HSE06 on r²SCAN geometries predicts that an O atom (bonded to 1 In and 2 Ga; 3.00 Å from the defect) at an O vacancy (charge 0; the missing O was bonded to 2 Ga and 1 Zn; nearest metals Ga at 1.6 Å, Ga at 1.7 Å, Zn at 2.6 Å, Ga at 3.3 Å and Zn at 3.5 Å) in amorphous InGaZnO4 of low density (5.24 g/cm³) (remark: such values missed their lab check; a learned potential made the glass) has a C_Q(¹⁷O) of 5.83 MHz.